formula, symmetry, system, functional, remark, result
KPuCO5, "P63/mmc, #194", -, MACE-MPA-0 (machine-learned potential), without LO-TO splitting, highest-frequency Γ mode without LO–TO splitting 1448 1/cm
Os8Al, "I4/mmm, #139", -, DFT (r2SCAN), -, formation enthalpy 0.5 eV per atom
BaLa2Cu, "R-3m, #166", -, PET-OMat-S (machine-learned potential), doubtful: it relaxed to a cell whose proportions differ from the given one's by over 8%, formation enthalpy 0.1 eV per atom
MgV2O4, "Cmcm, #63", "AFM, alternating (010) planes", DFT (r2SCAN), -, computed bandgap energy 0.0 eV